Simulation summary

1. gaseous Si(OMe)3(OPh), name: trimethoxy(phenoxy)silane: G0W0@ωB97X-D3(BJ)//ωB97X-D3(BJ) (remark: not checked against measurements) binding energy of occupied level 22 counted down from the HOMO, degenerate levels counted once 22.7 eV, binding energy of occupied level 23 counted down from the HOMO, degenerate levels counted once 23.4 eV, binding energy of occupied level 24 counted down from the HOMO, degenerate levels counted once 26.2 eV, binding energy of occupied level 25 counted down from the HOMO, degenerate levels counted once 31.2 eV, binding energy of occupied level 26 counted down from the HOMO, degenerate levels counted once 32.3 eV